DFT results

Ba₂LuAsO₆ in Fm3̄m, cubic | LDA (remark: doubtful) | direction-averaged hole mass m_h (harmonic mean): 1.629 m₀
hafnium germanate in I4̄m2, tetragonal | revTPSS | direction-averaged hole mass m_h (harmonic mean): 3.465 m₀